Simulation summary

r²SCAN gives tetragonal CeSF (space group P4/nmm, #129) an occupation n_5d per Ce atom of 1.2, a centroid of the occupied Ce 5d PDOS (E_VBM = 0) of -4.26 eV, an occupation n_4f per Ce atom of 1.2, a centroid of the occupied Ce 4f PDOS (E_VBM = 0) of -0.43 eV, an occupation n_3p per S atom of 4.6 and a centroid of the occupied S 3p PDOS (E_VBM = 0) of -2.99 eV.